crystal, system, functional, remark, result
gaseous SbCl2(thf), name: dichloro(tetrahydrofuran)antimony, ωB97M-V//ωB97X-D3(BJ), not checked against measurements, adiabatic IP 6.40 eV
gaseous TeH(NEt2), name: (diethylamido)hydridotellurium, PBE0-D3(BJ)//ωB97X-D3(BJ), not checked against measurements; the ion is at best metastable, adiabatic IP 7.14 eV
gaseous Cr(CO)4(NCMe), name: (acetonitrile)tetracarbonylchromium, ωB97M-V//ωB97X-D3(BJ), not checked against measurements; far from the other functionals; the double hybrid and the other functionals disagree; a ground state's spin is unsure, adiabatic IP 6.20 eV
gaseous MoCl5(NiPr2), name: pentachloro(diisopropylamido)molybdenum, PBE0-D3(BJ)//ωB97X-D3(BJ), not checked against measurements; the ion is at best metastable, first adiabatic ionization energy (cation relaxes to a rearranged structure) 8.32 eV
gaseous SMe, name: methanethiyl radical, B2GP-PLYP-D3(BJ)//ωB97X-D3(BJ), not checked against measurements, first adiabatic ionization energy (cation relaxes to a rearranged structure) 7.91 eV
gaseous V(SMe)3, name: tris(methanethiolato)vanadium, ωB97M-V//ωB97X-D3(BJ), not checked against measurements, first adiabatic ionization energy (cation relaxes to a rearranged structure) 7.46 eV
gaseous YH(tBu), name: (tert-butyl)hydridoyttrium, ωB97M-V//ωB97X-D3(BJ), not checked against measurements, adiabatic IP 5.35 eV
gaseous CrCpF, name: (cyclopentadienyl)fluorochromium, B2GP-PLYP-D3(BJ)//ωB97X-D3(BJ), not checked against measurements, adiabatic IP 6.97 eV; vertical first electron affinity 0.42 eV; adiabatic EA 0.90 eV; vertical detachment energy of the anion 1.42 eV
gaseous Nb(O)Et2, name: diethyloxoniobium, ωB97M-V//ωB97X-D3(BJ), not checked against measurements, adiabatic IP 6.42 eV
gaseous NiF(iPr-amd), "name: (N,N'-diisopropylacetamidinato)fluoronickel", PBE0-D3(BJ)//ωB97X-D3(BJ), not checked against measurements; a ground state's spin is unsure, adiabatic IP 7.43 eV